{"compound": "Ni(CH3N(CH3)CH2C(CH3)O) adsorbed on Ni/Si-terminated NiSi(010) (axes b < a < c)", "method": "rev-vdW-DF2", "Ni-N bond length of the adsorbed species [Å]": 2.07, "C-N bond length of the adsorbed species [Å]": 1.49}